| crystal | symmetry | functional | result |
|---|---|---|---|
| MnSO<sub>4</sub> (manganous sulfate) | #62 | r²SCAN+U shifted to the HSE06 gap | direct absorption onset at α = 1 μm⁻¹ 6.26 eV; computed absorption threshold measured from the band-gap energy 0.46 eV; direct absorption onset at α = 10 μm⁻¹ 7.00 eV; direct absorption coefficient at 589 nm 0.00 per μm; ideal solar cell efficiency for a 0.5 μm thick absorber with direct absorption only 0.0 % |
| Hf2ZrNi | P4/mmm | r2SCAN meta-GGA | reflectance at 450 nm 50 %; reflectance at 550 nm 62 %; reflectance at 633 nm 61 %; reflectance at 650 nm 62 % |
| AuHf<sub>3</sub>CN | #164 | r2SCAN meta-GGA | Im ε<sub>inter</sub> at ħω = 0.5 eV 86; Im ε<sub>inter</sub> at ħω = 0.75 eV 54; Im ε<sub>inter</sub> at ħω = 1 eV 35; Im ε<sub>inter</sub> at ħω = 1.25 eV 26; Im ε<sub>inter</sub> at ħω = 1.5 eV 25; Im ε<sub>inter</sub> at ħω = 2 eV 16 |
| HfRb<sub>2</sub>Br<sub>4</sub>Cl<sub>2</sub> | #12 | r²SCAN+rVV10 shifted to the HSE06 gap | RI (long-wavelength limit) 1.84; high-frequency dielectric constant 3.38; real refractive index (589 nm) 1.88; long-wavelength Δn 0.040; birefringence at 589 nm 0.048; Abbe number (ν<sub>d</sub>) 25 |